According to HSE06-D3//r²SCAN+rVV10, HNMe2 adsorbed on hydroxylated rutile SnO2(110), with 4.7 terminal OH and 4.7 bridging OH per nm² (molecularly adsorbed at 0.78 per nm²) (remark: not checked against measurements; depends on the slab's thickness) has an adsorption energy E_ads (negative = exothermic) of -0.73 eV.

According to DFT-r2SCAN, an O atom (bonded to 3 In; 3.49 Å from the defect) at interstitial H (charge -1; as H on metal; nearest metals In at 1.9 Å, In at 2.1 Å, In at 2.9 Å, In at 3.2 Å and In at 3.7 Å) in amorphous In-Ga-Zn-O (In:Ga:Zn = 3:1:1) (remark: such values missed their lab check; a learned potential made the glass; usually not the lowest form at this charge; includes a lasting rearrangement of the glass) has a ¹⁷O quadrupolar coupling constant C_Q of 4.80 MHz and an electric-field-gradient (EFG) asymmetry η of 0.28.

At the DFT-r2SCAN level, a Zn atom (bonded to 4 O; 3.65 Å from the defect) at interstitial H (charge -1; as H on metal; nearest metals Zn at 1.7 Å, Zn at 1.8 Å, Ga at 3.3 Å, In at 3.5 Å and In at 3.6 Å) in low-density amorphous structure of InGaZnO₄ at 5.24 grams per cubic centimetre (remark: not checked against measurements; a learned potential made the glass; usually not the lowest form at this charge; includes a lasting rearrangement of the glass; without the cell's charged background, about 0.2 eV higher per unit of positive charge; with the core hole its sign may differ) shows a Zn 1s XPS binding energy shift (initial-state approximation) referenced to the mean of all Zn sites in the defect-free film of 0.35 eV and an initial-state Zn 1s core-level shift (CLS) from the same atom's binding energy in the pristine structure of 0.42 eV.

At the RPBE + a Boltzmann size-effect model level, YCo2B2 in I4/mmm (averaged over orientations, single crystal with fully diffuse surfaces) (remark: not checked against measurements; its bulk resistivity comes from a calculation that missed its lab check) shows a resistivity of a 5 nm wide square wire at 295 K of 45.6 μΩ cm, a resistivity of a 10 nm wide square wire at 295 K of 29.1 μΩ cm, a resistivity of a 20 nm wide square wire at 295 K of 20.9 μΩ cm and a resistivity of a 50 nm wide square wire at 295 K of 16.2 μΩ cm.

According to optB88-vdW//r²SCAN+rVV10, the reaction N-H* + MoCl5 → N-MoCl4* + HCl on AlN(0001) fully covered by NH₂ and NH₃ in a 3:1 ratio, one per top Al site (simulation cell cross-section 1.00 nm²) (remark: r2SCAN+rVV10 missed its lab check on barriers; a lower path may exist; a proton moves first, over the path's highest saddle; includes a surface proton's move; other bonds change too; the polar slab has an unscreened field) has a transition-state energy relative to the adsorbed state of 0.62 eV.

At the DFT-r2SCAN level, a nearest-neighbor Hᵢ–Hᵢ pair in bixbyite O₃Y₂ (most stable geometry for each charge state) (remark: the pair may not be bound; not checked against measurements) shows a defect relaxation volume in charge state +2 at EF = E_VBM of 5.9 Å^3, a defect relaxation volume in charge state +2 at EF = E_CBM of 14.6 Å^3, a (dE_f/dε_∥)_min over orientations, (001) biaxial strain, tension positive, q = +2, EF = E_VBM of -96 meV/%, a largest (most positive) strain derivative of the formation energy among defect orientations, (001) biaxial tension, charge state +2, Fermi level at the valence band maximum of -34 meV/%, a lowest slope of formation energy vs. tensile strain among defect orientations, uniaxial stress along [110], charge +2, Fermi level at the valence band maximum of -59 meV/% and a formation energy change per unit tensile strain under [110] uniaxial stress, highest value over orientations, q = +2, EF at the valence band maximum of -11 meV/%.

At the r²SCAN ΔSCF on r²SCAN+rVV10 geometries level, a P atom (bonded to 3 H, and to Hf of the surface) of intact adsorbed PH3 on hydroxylated monoclinic HfO₂(-111) surface (2.3 terminal OH/nm², 2.3 bridging OH/nm²) (θ = 0.76 nm⁻²) (remark: not checked against measurements) shows a ΔBE(P 2p3/2) vs. gas-phase PH₃ (reference P bonded to 3 H) of -0.66 eV, an initial-state term of ΔEB(P 2p3/2) relative to P attached to 3 H in PH₃ gas of 0.91 eV and a P 2p3/2 final-state shift (screening part only) vs. P bonded to 3 H in PH₃(g) of -1.57 eV.

According to RPBE on rescaled r²SCAN geometries, an additional H atom in a-Cu₅₀Zr₅₀ (in one cell, at the highest saddle of the easiest endless path, with nearby atoms Cu 1.72, Zr 2.03, Zr 2.05, Zr 2.53 Å away, without zero-point energy) (remark: the same calculation in r2SCAN missed its lab check on diffusion barriers; for H in metallic glasses such barriers are mostly above the measured ones; a learned potential made the glass) has an activation energy for permeation per atom relative to H₂ gas of -0.04 eV and an activation energy for diffusion of 0.60 eV.

At the transition-state theory on r²SCAN+rVV10 level, the reaction O-H* + Ru(chd)(CO)3 → O-Ru(CO)3(chd·H)* (Ru(chd)(CO)3 = tricarbonyl(1,3-cyclohexadiene)ruthenium) on amorphous Ta2O5 with 4.7 OH per nm² (1.27 nm² cell, gas at 10 Pa) (remark: this method missed its lab check on sticking probabilities; one patch of a glass that a learned potential made; other bonds change too; the slab has a lower form; with estimated vibrations) shows a log10 of the reverse rate constant in s⁻¹ at 250 °C of 3.1.

According to transition-state theory on rev-vdW-DF2//r²SCAN+rVV10, the reaction SiH3Cl(g) → SiH3* + Cl* (dissociative adsorption) at the two atoms of the upper terrace's last dimer (bare Si and bare Si) on Si(001)-(2×1):H surface with SB steps of the rebonded type, bare only at the reaction site (periodic surface cell, 4.73 nm²) (remark: r2SCAN+rVV10 missed its lab check on barriers) has a log10 of the surface reaction rate constant in s⁻¹, starting from the adsorbed state, at 800 °C of 10.8.

According to B2GP-PLYP-D3(BJ)//ωB97X-D3(BJ), gaseous TaH2 (name: tantalum dihydride) (remark: not checked against measurements; a ground state's spin is unsure; spin-contaminated; not a one-electron transition, so may not be a spectrum's first strong band) has an electron affinity at the fixed neutral geometry of 0.74 eV and a vertical detachment energy of the anion of 0.84 eV.

According to ωB97M-V//r²SCAN+rVV10, the reaction [C6H5S]* + MoO2Cl2 → Cl* + [C6H5S]MoO2Cl at a full inhibitor layer of benzenethiol (bound by PhSH + NH2* → C6H5S* + NH3; 3.4 per nm²) on a-Si₃N₄ surface bearing 4.3 NH₂ groups and 4.3 NH groups per nm² (simulation cell cross-section 1.16 nm²) (remark: not checked against measurements; its edge-sharing tetrahedra may be unusually reactive; one patch of a glass that a learned potential made; the slab has a lower form) has a transition-state level, with the zero of energy at the separated reactants of 1.02 eV, a transition-state energy relative to the adsorbed state of 1.69 eV, an energy of the adsorbed products relative to the separated reactants of -0.56 eV and an energy of the separated products relative to the separated reactants of 0.35 eV.

At the r²SCAN ΔSCF on r²SCAN+rVV10 geometries level, a surface O atom (bonded to H and Al, and to Ga of the adsorbate; level with the adsorbate-free surface's top heavy atom) beside intact adsorbed GaCl3 on OH-terminated amorphous Al₂O₃ (7.2 OH nm⁻²) (θ = 0.90 nm⁻²) (remark: its lab check passed, but had no case like this; one small patch, and a learned potential made the glass; the surface is metastable, as it has a lower form; a bond of the surface opens) shows a binding energy Eb of the oxygen 1s level with respect to the vacuum level of the surface without adsorbates (calibrated to one measured line) of 538.08 eV, an O 1s core-level shift with respect to the substrate line of 2.05 eV, an O 1s CLS in the initial-state approximation, relative to the substrate peak of 1.39 eV and an O 1s XPS shift due to final-state effects, measured from the substrate's own peak of 0.66 eV.

At the RPBE//r²SCAN+rVV10 level, the etch step Cl2(g) → Cl (on 1 O and 1 Zr) + Cl (on 2 Zr) (Cl2 breaking its Cl-Cl bond) on bare m-ZrO₂(-111) surface (1.33 nm^2 surface supercell) (remark: not checked against measurements) shows an adsorption energy of the unreacted molecule (negative = exothermic) of -0.03 eV and a reaction energy relative to the separated reactants of -0.17 eV.

At the DFT (LDA) level, monoclinic Hf₀.₂₅Zr₀.₇₅O₂, space group P21/c, doped with gadolinium (12.5% of cation sites) and containing 3.12% compensating oxygen vacancies (zero stress, one Zr₂₁Hf₇Gd₄O₆₂ special quasirandom structure (SQS)) (remark: not checked against measurements) shows an average ion-clamped dielectric constant ε∞ of 5.07.

At the r²SCAN+rVV10 level, wurtzite Al₀.₇₅Sc₀.₂₅N doped with 16.7% La on the cation sites ((0001) film, εxx = εyy = -2%, single SQS cell (Al₂₈Sc₁₂La₈N₄₈)) (remark: this method missed its lab check) shows a basal-plane high-frequency permittivity ε∞,11, 3 ∥ c of 5.71 and a high-frequency dielectric constant parallel to the c axis of 5.83.